Q: What does PW91 give for L12 Au3Ag?
A: The density of states within about 0.4 eV of the Fermi level is 0.286 states/eV per atom.

Q: What does SevenNet-0 (machine-learned potential) give for the (101) surface of copper monoxide (P4_2/mmc, tetragonal) (film thickness 5.1 Å)?
A: The surface energy is 0.52 J/m2.

In the lab, CdTe (phase not stated) shows an ionisation energy of 5.78 eV (p-type, quoted as hole affinity).
Task: estimate the HSE03 result for the (10-10) surface of hexagonal cadmium(II) telluride (P6_3mc, hexagonal) (film thickness 15.9 Å).
Answer: ionization energy 5.59 eV

Task: estimate the r²SCAN result for a neutral niobium vacancy defect in NbZrC2 (R-3m, rhombohedral) (28-site supercell).
Answer: density of states within about 0.4 eV of the Fermi level 0.251 states/eV per atom

Task: estimate the GGA-PBEsol result for substitutional manganese on the tungsten site in WThB4 (Cmmm, orthorhombic) (1 out of 4).
Answer: substitution energy 0.18 eV

Task: estimate the GGA-PBE result for the (11-20) surface of AlGaSc2N4 (P3m1, trigonal) (film thickness 5.0 Å).
Answer: electron affinity 2.37 eV

Task: estimate the GGA-PBEsol result for cubic Sr2NiWO6 (Fm-3m).
Answer: net moment 0.20 μB/atom

Q: What does SevenNet-l3i5 (machine-learned potential) give for the (110) surface of NiCoSi4 (I4_1/amd, tetragonal) (film thickness 7.6 Å)?
A: The surface energy is 1.36 J/m2.